Computed values

Q: What does rev-vdW-DF2 give for CH2OH on Mo(110) with 10.7 preadsorbed F atoms per nm² (periodic surface cell of 1.12 square nanometres) (remark: this method missed its lab check on clean surfaces; the layer rearranges into a higher form than its reference, and a lower one may exist; the layer has a lower arrangement that the search missed)?
A: The ΔE_form with CH4, H2O and H2 gases as the energy reference is 0.71 eV and the change in adsorption energy relative to the clean surface (positive = weaker binding) is 0.23 eV.

Task: estimate the optB88-vdW//rev-vdW-DF2 result for RuO adsorbed on Ru(10-15) (remark: the same calculation in rev-vdW-DF2 missed its lab check).
Answer: formation energy relative to Ru(s), H2O(g) and H2(g) -0.40 eV